First-principles data

At the transition-state theory on optB88-vdW//r2SCAN+rVV10 level, (benzene)(1,3-cyclohexadiene)ruthenium adsorbed on a full inhibitor layer of bis(dimethylamino)dimethylsilane (bound by SiMe2(NMe2)2 + H* → SiC4H12N* + C2H7N; 2.1 per nm²), less one molecule per cell, on amorphous SiO2 surface with an OH density of 4.1 nm⁻² (1.45 nm² surface unit cell, gas-phase pressure of 10 Pa) (remark: not checked against measurements; one patch of a glass that a learned potential made; the reference layer relaxed to a lower form; the slab has a lower form; with estimated vibrations) shows a log10 θ_eq of the intact molecule at 250 °C, neglecting reactions of -4.3.